Computed values

## InPtZn (Imma), +2.4% axial strain along [001] at fixed cross-section
PET-OMat-S (machine-learned potential) results
strain energy Es: 5.387 meV per atom
uniaxial stress σ (positive in tension): 3.685 GPa

## GaAlAsSb (R3m), +4.5% shear strain between [0001] and [1-100]
PBE results
strain energy Es: 4.761 meV per atom
shear stress τ: 1.240 GPa